Task: estimate the r2SCAN with a full core hole result for an O atom (of a hydroxyl; neighbours Zn at 2.01 Å (which has 4 O), Ga at 2.03 Å (5 O), Zn at 2.12 Å (4 O); H at 0.992 Å; 0.99 Å from the defect) at interstitial H (charge +1; as a hydroxyl; nearest metals Ga at 2.4 Å, Zn at 2.4 Å, Zn at 2.6 Å, In at 2.6 Å and In at 2.7 Å) in amorphous In-Ga-Zn oxide (In:Ga:Zn = 3:2:1) (1 eV broadening, energy scale calibrated to ZnO's measured peak) (remark: such values missed their lab check; a learned potential made the glass).
Answer: onset of the O K-edge absorption (where the cross-section reaches 0.25 Mb) 533.67 eV, centroid of the O K-edge absorption (over 528 to 548 eV) 539.96 eV, peak energy of the O K-edge absorption (1st of 2 peaks) 536.4 eV and peak energy of the O K-edge absorption (2nd of 2 peaks) 539.5 eV

Task: estimate the r2SCAN with a full core hole result for an O atom (neighbours Ga at 1.89 Å (which has 4 O), Ga at 1.92 Å (4 O), Zn at 2.07 Å (4 O), Zn at 2.25 Å (4 O)) in a-Ga-Zn-O (cation ratio Ga:Zn = 1:2) (defect-free, quenched sample 2, 1 eV broadening, energy scale calibrated to ZnO's measured peak) (remark: such values missed their lab check; a learned potential made the glass).
Answer: onset of the O K-edge absorption (where the cross-section reaches 0.25 Mb) 532.83 eV, centroid of the O K-edge absorption (over 528 to 548 eV) 538.58 eV, peak energy of the O K-edge absorption (1st of 2 peaks) 534.7 eV and peak energy of the O K-edge absorption (2nd of 2 peaks) 545.7 eV

Task: estimate the r2SCAN with a full core hole result for a random O atom in a-InGaZnO4 cooled at a rate of 3 × 10¹² K/s (defect-free) (remark: such values missed their lab check; a learned potential made the glass).
Answer: onset of the O K-edge absorption (where the cross-section reaches 0.25 Mb, with 1 eV broadening, calibrated to ZnO's measured peak, mean over 64 sites) 532.19 eV, onset of the O K-edge absorption (where the cross-section reaches 0.25 Mb, with 1 eV broadening, calibrated to ZnO's measured peak, lowest of 64 sites) 530.99 eV, onset of the O K-edge absorption (where the cross-section reaches 0.25 Mb, with 1 eV broadening, calibrated to ZnO's measured peak, highest of 64 sites) 533.50 eV, scatter (1σ) of the onset of the O K-edge absorption (over 64 sites) 0.51 eV and onset of the O K-edge absorption (where the cross-section reaches 0.25 Mb, with 1 eV broadening, calibrated to ZnO's measured peak, mean over the 8 sites where it's bonded to 2 Ga and 1 Zn) 532.65 eV

Q: What does r2SCAN with a full core hole give for an O atom (neighbours Ga at 1.81 Å (which has 4 O), Zn at 1.91 Å (4 O), Zn at 1.94 Å (4 O)) in amorphous Ga-Zn oxide (Ga:Zn = 2:1) (defect-free, quenched sample 1, 1 eV broadening, energy scale calibrated to ZnO's measured peak) (remark: such values missed their lab check; a learned potential made the glass)?
A: The onset of the O K-edge absorption (where the cross-section reaches 0.25 Mb) is 532.44 eV, the centroid of the O K-edge absorption (over 528 to 548 eV) is 538.70 eV, the peak energy of the O K-edge absorption (1st of 3 peaks) is 534.9 eV, the peak energy of the O K-edge absorption (2nd of 3 peaks) is 536.9 eV and the peak energy of the O K-edge absorption (3rd of 3 peaks) is 545.8 eV.

Q: What does r2SCAN with a full core hole give for an O atom (neighbours Zn at 1.95 Å (which has 4 O), In at 2.16 Å (6 O), In at 2.18 Å (6 O), In at 2.24 Å (5 O)) in amorphous In-Ga-Zn oxide (In:Ga:Zn = 2:1:1) (defect-free, quenched sample 6, 1 eV broadening, energy scale calibrated to ZnO's measured peak) (remark: such values missed their lab check; a learned potential made the glass)?
A: The onset of the O K-edge absorption (where the cross-section reaches 0.25 Mb) is 531.86 eV, the centroid of the O K-edge absorption (over 528 to 548 eV) is 538.41 eV, the peak energy of the O K-edge absorption (1st of 4 peaks) is 533.3 eV, the peak energy of the O K-edge absorption (2nd of 4 peaks) is 536.7 eV, the peak energy of the O K-edge absorption (3rd of 4 peaks) is 540.4 eV and the peak energy of the O K-edge absorption (4th of 4 peaks) is 546.7 eV.

Task: estimate the LAK with a full core hole on r2SCAN geometries result for an O atom (neighbours Ga at 1.86 Å (which has 4 O), Ga at 1.90 Å (4 O), Ga at 2.03 Å (5 O); 2.52 Å from the defect) at an O vacancy (charge +2; the missing O was bonded to 1 In and 2 Ga; nearest metals Ga at 2.6 Å, In at 2.6 Å, Ga at 2.8 Å, Ga at 3.0 Å and Ga at 3.2 Å) in amorphous phase of In-Ga-Zn-O with 1:4:1 cation stoichiometry (1 eV broadening, energy scale calibrated to ZnO's measured peak) (remark: such values missed their lab check; a learned potential made the glass).
Answer: onset of the O K-edge absorption (where the cross-section reaches 0.25 Mb) 532.64 eV, centroid of the O K-edge absorption (over 528 to 548 eV) 538.52 eV, peak energy of the O K-edge absorption (1st of 2 peaks) 535.0 eV and peak energy of the O K-edge absorption (2nd of 2 peaks) 537.9 eV

Task: estimate the r2SCAN with a full core hole result for an O atom (neighbours Zn at 2.00 Å (which has 4 O), In at 2.06 Å (4 O), In at 2.18 Å (6 O), In at 2.33 Å (6 O); 3.22 Å from the defect) at an O vacancy (charge 0; the missing O was bonded to 3 In and 1 Zn; nearest metals In at 1.8 Å, Zn at 2.4 Å, In at 2.6 Å, In at 2.7 Å and In at 3.0 Å) in a-In-Zn-O (cation ratio In:Zn = 5:1) (1 eV broadening, energy scale calibrated to ZnO's measured peak) (remark: such values missed their lab check; a learned potential made the glass; it may ionize in a larger cell).
Answer: onset of the O K-edge absorption (where the cross-section reaches 0.25 Mb) 531.34 eV, centroid of the O K-edge absorption (over 528 to 548 eV) 538.53 eV, peak energy of the O K-edge absorption (1st of 2 peaks) 533.3 eV and peak energy of the O K-edge absorption (2nd of 2 peaks) 539.1 eV

Task: estimate the LAK with a full core hole on r2SCAN geometries result for an O atom (neighbours Ga at 1.84 Å (which has 4 O), Zn at 1.95 Å (4 O), Zn at 1.97 Å (5 O), Zn at 2.35 Å (5 O)) in amorphous phase of In-Ga-Zn-O with 1:3:6 cation stoichiometry (defect-free, quenched sample 5, 1 eV broadening, energy scale calibrated to ZnO's measured peak) (remark: such values missed their lab check; a learned potential made the glass).
Answer: onset of the O K-edge absorption (where the cross-section reaches 0.25 Mb) 532.48 eV, centroid of the O K-edge absorption (over 528 to 548 eV) 538.38 eV, peak energy of the O K-edge absorption (1st of 3 peaks) 534.8 eV, peak energy of the O K-edge absorption (2nd of 3 peaks) 542.7 eV and peak energy of the O K-edge absorption (3rd of 3 peaks) 546.2 eV

Q: What does r2SCAN with a full core hole give for an O atom (neighbours Zn at 1.91 Å (which has 4 O), In at 2.09 Å (6 O), In at 2.10 Å (6 O)) in a-In-Zn-O (cation ratio In:Zn = 1:2) (defect-free, quenched sample 5, 1 eV broadening, energy scale calibrated to ZnO's measured peak) (remark: such values missed their lab check; a learned potential made the glass)?
A: The onset of the O K-edge absorption (where the cross-section reaches 0.25 Mb) is 531.47 eV, the centroid of the O K-edge absorption (over 528 to 548 eV) is 538.18 eV, the peak energy of the O K-edge absorption (1st of 2 peaks) is 533.1 eV and the peak energy of the O K-edge absorption (2nd of 2 peaks) is 536.3 eV.

Q: What does r2SCAN with a full core hole give for an O atom (of a hydroxyl; neighbours Ga at 2.02 Å (which has 5 O), Ga at 2.06 Å (5 O), Zn at 2.06 Å (5 O); H at 0.985 Å; 0.98 Å from the defect) at interstitial H (charge +1; as a hydroxyl; nearest metals Ga at 2.6 Å, Zn at 2.6 Å, Ga at 2.6 Å, Ga at 2.9 Å and Ga at 3.3 Å) in amorphous phase of In-Ga-Zn-O with 2:3:1 cation stoichiometry (1 eV broadening, energy scale calibrated to ZnO's measured peak) (remark: such values missed their lab check; a learned potential made the glass)?
A: The onset of the O K-edge absorption (where the cross-section reaches 0.25 Mb) is 534.11 eV, the centroid of the O K-edge absorption (over 528 to 548 eV) is 539.93 eV, the peak energy of the O K-edge absorption (1st of 3 peaks) is 536.5 eV, the peak energy of the O K-edge absorption (2nd of 3 peaks) is 542.9 eV and the peak energy of the O K-edge absorption (3rd of 3 peaks) is 546.7 eV.

Q: What does LAK with a full core hole on r2SCAN geometries give for an O atom (neighbours Ga at 1.81 Å (which has 4 O), Ga at 1.92 Å (5 O), Zn at 1.94 Å (4 O)) in a-Ga-Zn-O (cation ratio Ga:Zn = 1:1) (defect-free, quenched sample 3, 1 eV broadening, energy scale calibrated to ZnO's measured peak) (remark: such values missed their lab check; a learned potential made the glass)?
A: The onset of the O K-edge absorption (where the cross-section reaches 0.25 Mb) is 532.27 eV, the centroid of the O K-edge absorption (over 528 to 548 eV) is 538.73 eV, the peak energy of the O K-edge absorption (1st of 3 peaks) is 534.8 eV, the peak energy of the O K-edge absorption (2nd of 3 peaks) is 536.6 eV and the peak energy of the O K-edge absorption (3rd of 3 peaks) is 539.0 eV.

Q: What does r2SCAN with a full core hole give for a hydroxyl's O at interstitial H (charge +1) in amorphous Ga-Zn oxide (Ga:Zn = 1:5) (remark: such values missed their lab check; a learned potential made the glass; some sites include a lasting rearrangement of the glass)?
A: The onset of the O K-edge absorption (where the cross-section reaches 0.25 Mb, with 1 eV broadening, calibrated to ZnO's measured peak, mean over 28 sites) is 533.64 eV, the onset of the O K-edge absorption (where the cross-section reaches 0.25 Mb, with 1 eV broadening, calibrated to ZnO's measured peak, lowest of 28 sites) is 533.11 eV, the onset of the O K-edge absorption (where the cross-section reaches 0.25 Mb, with 1 eV broadening, calibrated to ZnO's measured peak, highest of 28 sites) is 534.23 eV, the scatter (1σ) of the onset of the O K-edge absorption (over 28 sites) is 0.26 eV, the onset of the O K-edge absorption (where the cross-section reaches 0.25 Mb, with 1 eV broadening, calibrated to ZnO's measured peak, mean over the 5 sites where it's bonded to 1 Ga and 2 Zn) is 533.73 eV and the onset of the O K-edge absorption (where the cross-section reaches 0.25 Mb, with 1 eV broadening, calibrated to ZnO's measured peak, mean over the 19 sites where it's bonded to 3 Zn) is 533.63 eV.

Task: estimate the LAK with a full core hole on r2SCAN geometries result for an O atom (neighbours Ga at 1.82 Å (which has 4 O), Ga at 1.89 Å (5 O), Zn at 1.97 Å (5 O)) in amorphous In-Ga-Zn oxide (In:Ga:Zn = 1:3:2) (defect-free, quenched sample 6, 1 eV broadening, energy scale calibrated to ZnO's measured peak) (remark: such values missed their lab check; a learned potential made the glass).
Answer: onset of the O K-edge absorption (where the cross-section reaches 0.25 Mb) 532.29 eV, centroid of the O K-edge absorption (over 528 to 548 eV) 539.15 eV, peak energy of the O K-edge absorption (1st of 3 peaks) 534.6 eV, peak energy of the O K-edge absorption (2nd of 3 peaks) 539.4 eV and peak energy of the O K-edge absorption (3rd of 3 peaks) 542.9 eV

Q: What does r2SCAN with half a core hole give for an O atom (neighbours Ga at 1.86 Å (which has 4 O), In at 2.12 Å (5 O), In at 2.14 Å (5 O); 2.19 Å from the defect) at an O vacancy (charge +2; the missing O was bonded to 1 In and 2 Ga; nearest metals Ga at 1.8 Å, Ga at 2.3 Å, In at 2.5 Å, In at 3.1 Å and In at 3.4 Å) in a-In-Ga-O (cation ratio In:Ga = 1:1) (1 eV broadening, energy scale calibrated to ZnO's measured peak) (remark: such values missed their lab check; a learned potential made the glass)?
A: The onset of the O K-edge absorption (where the cross-section reaches 0.25 Mb) is 531.82 eV, the centroid of the O K-edge absorption (over 528 to 548 eV) is 538.61 eV, the peak energy of the O K-edge absorption (1st of 4 peaks) is 533.6 eV, the peak energy of the O K-edge absorption (2nd of 4 peaks) is 535.5 eV, the peak energy of the O K-edge absorption (3rd of 4 peaks) is 544.7 eV and the peak energy of the O K-edge absorption (4th of 4 peaks) is 547.2 eV.

Q: What does r2SCAN with half a core hole give for an O atom (neighbours Ga at 1.81 Å (which has 4 O), Ga at 2.03 Å (6 O), Ga at 2.05 Å (5 O), Ga at 2.19 Å (5 O); 2.34 Å from the defect) at an O vacancy (charge +2; the missing O was bonded to 3 Ga; nearest metals Ga at 2.1 Å, Ga at 2.5 Å, Ga at 2.8 Å, Ga at 3.1 Å and Ga at 3.2 Å) in a-In-Ga-O (cation ratio In:Ga = 1:5) (1 eV broadening, energy scale calibrated to ZnO's measured peak) (remark: such values missed their lab check; a learned potential made the glass)?
A: The onset of the O K-edge absorption (where the cross-section reaches 0.25 Mb) is 532.60 eV, the centroid of the O K-edge absorption (over 528 to 548 eV) is 539.34 eV, the peak energy of the O K-edge absorption (1st of 2 peaks) is 534.8 eV and the peak energy of the O K-edge absorption (2nd of 2 peaks) is 541.9 eV.

Q: What does r2SCAN with half a core hole give for an O atom (neighbours Ga at 1.87 Å (which has 4 O), Ga at 1.92 Å (4 O), Ga at 1.92 Å (4 O); 2.08 Å from the defect) at an O vacancy (charge +2; the missing O was bonded to 4 Ga; nearest metals Ga at 2.0 Å, Ga at 2.1 Å, Ga at 2.3 Å, Ga at 2.4 Å and Ga at 3.6 Å) in amorphous Ga-Zn oxide (Ga:Zn = 5:1) (1 eV broadening, energy scale calibrated to ZnO's measured peak) (remark: such values missed their lab check; a learned potential made the glass)?
A: The onset of the O K-edge absorption (where the cross-section reaches 0.25 Mb) is 533.14 eV, the centroid of the O K-edge absorption (over 528 to 548 eV) is 538.97 eV, the peak energy of the O K-edge absorption (1st of 2 peaks) is 535.6 eV and the peak energy of the O K-edge absorption (2nd of 2 peaks) is 538.5 eV.